First-principles data

crystal  symmetry  case  theory  result  experiment
Hf1 Ni1 O4 Pb1  I4mm  -  rVV10  ΔEf -2.0 eV/atom  -
BiFeO3  R3c  -  HSEsol  net magnetic moment μ 1.0 μB per atom  BiFeO3 (perovskite): saturation moment per atom 0.01 μB (in a saturating field, 5 K, weak ferromagnetism of canted antiferromagnet, epitaxial film, SQUID magnetometry)
Co1 Ru1  Cm  -  DFT (PBEsol)  shortest Co nearest-neighbour distance 2.480 Å; distance from Co to its farthest first-shell neighbor 2.634 Å  -
Cs2AgInCl6  Fm-3m  on the lattice of Cs2AgInBr6  HSE06 hybrid DFT  calculated lowest direct bandgap 2.774 eV  -
Br1 Nb1 P1  P3m1  -  rev-vdW-DF2  mean density of states in a window of roughly ±0.2 eV centred on EF 1.138 states/eV per atom; mean Fermi velocity ⟨vF⟩ 2.261 10⁵ m/s  -
Ga8 N5 P3  P3m1  biaxially strained by +3% in the (0001) plane  DFT (PBE)  V/N 16 Å³/atom  -
beta-Si3N4  P63/m  biaxially strained by +1.5% in the (0001) plane  GFN1-xTB (tight binding)  harmonic average of the effective mass of holes over crystal directions 1.793 m_e; ΔE vs. the undeformed cell 6.454 meV/atom; average in-plane normal stress (+ tensile, − compressive) 5.979 GPa  -
Au3 Co3 O8  R32  -  PET-OMat-S (machine-learned potential)  bulk modulus 115 GPa  -
Al5 Cl9  R-3c  at 6 GPa  DFT (PBEsol)  V/N 19 Å³/atom  -
ordered Mg0.2Zn0.8O  R3m  biaxially strained by -1.5% in the (0001) plane  rigid-ion Morse (force field)  ΔE vs. the undeformed cell 4.111 meV/atom; average in-plane normal stress (+ tensile, − compressive) -3.815 GPa  -
TiWZn6  P4/mmm  -  vdW-DF2  calculated band gap Eg 0.0 eV  -
CrPd3Co2O6  C2/m  -  DFT (PBEsol)  unit-cell parameter a 4.911 Å; b 8.506 Å; c lattice constant 6.160 Å; crystal density 7.834 g/cm3; average nearest-neighbor distance ⟨dNN⟩ 1.921 Å; conventional-cell β 105.4 deg  -
Cd1 Pb1 Se1 Te1  R3m  -  PET-OMat-S (machine-learned potential)  c44 15.36 GPa  -
Hf1 O4 V1  Pc  biaxially strained by +2% in the (001) plane  DFT (PBEsol)  net magnetic moment μ 0.2 μB per atom  -
In3AsSb2  Cm  P1 order with 50% unlike pairs  SevenNet-l3i5 (machine-learned potential)  V/N 34 Å³/atom  -
ordered Cd0.5Zn0.5S  P3m1  biaxially strained by -0.5% in the (0001) plane  DFT (PBEsol)  out-of-plane strain normal to (0001) 0.374 %  -